Compound, Case, Method, Remark, Result
reaction Ir(EtCp)(cod)* → Ir(cyclo[CCH2CH2CHCHCH2CH2CH])(EtCp)* + H* on Ir(111) precovered with 7.4 O per nm², "1.61 nm² cell, cod: 1,5-cyclooctadiene", RPBE//rev-vdW-DF2, it binds differently on the clean surface, "coverage-induced shift of the transition-state energy from its clean-surface value, both relative to the gas phase 0.74 eV"
platinum replacing one host atom in the outermost plane of the tungsten (110) surface, -, r2SCAN+rVV10 on rescaled rev-vdW-DF2 geometries, the same calculation in rev-vdW-DF2 missed its lab check on pure metals, "energy to replace one tungsten atom with platinum using the elemental solids as reservoirs -0.81 eV; seg. energy (ref. like site at depth 4.4 Å, negative favors this site) -1.78 eV"